According to PBEsol, the (100) surface plane of PtNi4Cu4 in I4/mmm (3.8 Å film) (remark: doubtful) has a spin polarization near the Fermi level of -53.47 %.